Computed values

According to r2SCAN+rVV10, Na₃Tl₃MgI₈ (space group R3̄m) has a mean Bader atomic volume of sodium of 10.2 Å3, a mean Bader atomic volume of thallium of 33.7 Å3, a mean Bader atomic volume of magnesium of 6.8 Å3 and a mean Bader atomic volume of iodine of 52.1 Å3.